DFT results

## ordered PbSe₀.₂₅S₀.₂₅Te₀.₅ [No. 123]
r²SCAN+rVV10 results
average volume per atom: 31.1 Å³/atom

## alpha-strontium disilicide, ε_biax = -4.5% in the (111) plane
optB88-vdW results
strain energy: 43.14 meV per atom
mean in-plane normal stress in the tension-positive convention: -6.863 GPa

## IrRu [No. 123], keeping the IrMn lattice
DFT-PBEsol results
mean NN distance: 2.596 Å
avg. NN distance at the Ru site (12 neighbors): 2.618 Å

## ordered In₀.₅Al₀.₅P₀.₅As₀.₅ [No. 160], ε_biax = -0.5% in the (0001) plane
DFT (LDA) results
frequency of the lowest Γ-point optical mode (negative values denote imaginary frequencies): 67.87 cm⁻¹

## WNbSi₄ [No. 123]
MACE-MPA-0 (machine-learned potential) results
average volume per atom: 14.0 Å³/atom

## cadmium gallate spinel, ε_biax = +1% in the (001) plane
GFN1-xTB (tight binding) results
average volume per atom: 12.4 Å³/atom

## ordered TlCl₀.₅Br₀.₅ [No. 123]
DFT (LDA) results
elastic stiffness coefficient c13: 11.03 GPa
elastic stiffness coefficient c33: 76.96 GPa
elastic stiffness coefficient c44: 3.08 GPa

## BaSrHfSnO6 [F-43m]
LAK results
computed lowest direct bandgap: 5.237 eV